Calculated properties

melt-quenched amorphous InGaZnO4 (quench rate 270 K/ps), O atom (bonded to 4 In; to 3 In without the defect; 3.35 Å from the defect) at an O vacancy (charge 0; the missing O was bonded to 1 In, 1 Ga and 2 Zn; nearest metals Ga at 1.5 Å, In at 1.9 Å, Zn at 2.2 Å, Zn at 2.5 Å and In at 3.5 Å)
functional: HSE06 on r2SCAN geometries
remark: such values missed their lab check; a learned potential made the glass
¹⁷O quadrupole coupling C_Q (eQV_zz/h): 3.24 MHz